DFT results

| Crystal | Symmetry | Case | Functional | Calculated band-gap energy [eV] | lab value |
|---|---|---|---|---|---|
| BeO | P6_3/m, #176 | at 1.5 GPa | DD-r2SCANH | 10.30 | BeO (P63mc) at ambient pressure: band gap = 10.6 eV |
| Ba2SrO3 | Immm | - | DFT (PBEsol) | 2.02 | - |